Computed values

We ran r2SCAN on HSE06 geometries on a complex of indium incorporated on the hafnium sublattice and tin incorporated on the hafnium sublattice in monoclinic hafnium oxide (#14) (charge 0, spin 1/2, about C1 symmetry, nucleus: O with 2 Hf at 2.14 to 2.22 Å and 1 In at 2.22 Å, with the most spin) (remark: a lower, rearranged state exists; in a test radical the isotropic part was over 25% off the all-electron value) and found that its ¹⁷O isotropic hyperfine coupling constant is -82.3 MHz and its axial component of the ¹⁷O hyperfine tensor, (A∥ − A_iso)/2 is -104 MHz.
When mercury incorporated on the aluminum sublattice in α-alumina (charge +1, spin 1, about C3 symmetry, nucleus: O with 3 Al at 1.87 to 2.03 Å and 1 Hg at 2.17 Å, 2.17 Å from the atom with the most spin, mean of 3 alike) is calculated with HSE06, the ¹⁷O isotropic hyperfine coupling constant is -22.5 MHz, the axial component of the ¹⁷O hyperfine tensor, (A∥ − A_iso)/2 is -22.8 MHz, the CQ(¹⁷O) is -4.87 MHz, the quadrupole asymmetry parameter is 0.63, the integrated spin magnetization in the atom's Voronoi volume is 0.258 electrons and the Ns↑ − Ns↓ in the atom's PAW sphere is 0.007 electrons.
When a complex of calcium incorporated on the zirconium sublattice and tantalum incorporated on the zirconium sublattice in baddeleyite (zirconia) (charge 0, spin 1/2, about C1 symmetry, nucleus: O with 2 Zr at 2.01 Å and 1 Ca at 2.31 Å, 2.89 Å from the atom with the most spin) is calculated with HSE06 (remark: this charge is never the stable one), the ¹⁷O isotropic hyperfine coupling constant is -3.11 MHz, the axial component of the ¹⁷O hyperfine tensor, (A∥ − A_iso)/2 is -3.81 MHz, the CQ(¹⁷O) is 1.33 MHz, the quadrupole asymmetry parameter is 0.16, the integrated spin magnetization in the atom's Voronoi volume is 0.020 electrons and the Ns↑ − Ns↓ in the atom's PAW sphere is 0.001 electrons.